Task: estimate the r2SCAN meta-GGA result for Cu2HgSiSe2S2 (Fmm2) (at 300 K).
Answer: phonon frequency below which 50% of the heat is carried 29 1/cm and phonon frequency below which 90% of the heat is carried 90 1/cm

Q: What does r2SCAN meta-GGA give for LuInO3 (P63cm) (at 600 K)?
A: The phonon frequency below which 50% of the heat is carried is 50 1/cm and the phonon frequency below which 90% of the heat is carried is 125 1/cm.

Q: What does r2SCAN meta-GGA give for ZrAuIn (F-43m) (at 300 K)?
A: The phonon frequency below which 50% of the heat is carried is 53 1/cm and the phonon frequency below which 90% of the heat is carried is 128 1/cm.

Q: What does r2SCAN meta-GGA give for N3PSi (Cc) (temperature: 300 K)?
A: The phonon frequency below which 50% of the heat is carried is 112 1/cm and the phonon frequency below which 90% of the heat is carried is 239 1/cm.

Task: estimate the r2SCAN+rVV10 result for NbS4 (C2/c) (temperature: 300 K).
Answer: phonon frequency below which 50% of the heat is carried 52 1/cm and phonon frequency below which 90% of the heat is carried 130 1/cm

Q: What does r2SCAN meta-GGA give for Nowotny–Juza lithium zinc phosphide (temperature: 300 K)?
A: The phonon frequency below which 50% of the heat is carried is 59 1/cm and the phonon frequency below which 90% of the heat is carried is 100 1/cm.

Q: What does r2SCAN meta-GGA give for AsOSrZn (P-3m1) (temperature: 600 K)?
A: The phonon frequency below which 50% of the heat is carried is 49 1/cm and the phonon frequency below which 90% of the heat is carried is 135 1/cm.

Q: What does r2SCAN+U give for Ca2NiO6Te (P21/c) (temperature: 300 K)?
A: The phonon frequency below which 50% of the heat is carried is 80 1/cm and the phonon frequency below which 90% of the heat is carried is 188 1/cm.